Simulation summary

Formula, Space group, Functional, Result
HgCd3S3Se, Cm, r²SCAN, lattice parameter a 15.54 angstrom; unit-cell parameter b 4.217 angstrom; lattice constant c 7.290 angstrom
PdNb, C2/m, HSE, calculated band gap 0.00 eV